Computed values

DFT-r2SCAN gives tetragonal BaTiO₃ (BTO) (#100) a formation energy of -3.41 eV/atom. Experimentally, BaTiO3 (P4mm) has a formation enthalpy of -1659.8 kJ/mol (298 K). DFT-r2SCAN predicts that tetragonal AgCd₄P₃ (#123) has a formation energy of -0.02 eV/atom. r²SCAN+D4 gives monoclinic AgAuCl₄ (silver tetrachloroaurate) (#15) a formation energy of -0.56 eV/atom. DFT-r2SCAN gives hexagonal Na₃Li₂Ir₃N₃ (#189) a formation energy of -0.23 eV/atom. r²SCAN+rVV10 predicts that SnSe2 (I-42d) has a formation energy of -0.38 eV/atom. As measured, SnSe2 (P-3m1) has a formation enthalpy of -124.7 kJ/mol (298 K). DFT-r2SCAN gives Zr3NbGa2 (P-3m1) a formation energy of -0.48 eV/atom. DFT-r2SCAN predicts that cubic Sc₃SnB (#221) has a formation energy of -0.69 eV/atom. DFT-r2SCAN gives triclinic La₂Ni₂I (#2) a formation energy of -0.78 eV/atom. r²SCAN+rVV10 predicts that marcasite-type iron diphosphide (#58) has a formation energy of -0.46 eV/atom. As measured, FeP2 (Pnnm) has a formation enthalpy of -46 kcal/mol (298 K). DFT-r2SCAN gives orthorhombic MgCrO₄ (magnesium chromate) (#63) a formation energy of -2.28 eV/atom. As measured, MgCrO4 (phase not stated) has a formation enthalpy of -318.3 kcal/mol. DFT-r2SCAN gives rhombohedral Zr₂ReTc₃ (#166) a formation energy of -0.34 eV/atom. r²SCAN+rVV10 gives RbTlTeO3 (P21/c) a formation energy of -1.32 eV/atom. r²SCAN+rVV10 predicts that rhombohedral BaCN₂ (barium cyanamide) (#161) has a formation energy of -0.92 eV/atom. Experiment gives BaCN2 (phase not stated) a formation enthalpy of -63.6 kcal/mol (298 K). DFT-r2SCAN gives tetragonal PaOS (#129) a formation energy of -2.96 eV/atom. DFT-r2SCAN predicts that monoclinic Mn₂ZnAs₂ (#8) has a formation energy of -0.34 eV/atom. DFT-PBEsol predicts that trigonal HfNb₃GaC₃ (#156) has a formation energy of -0.74 eV/atom.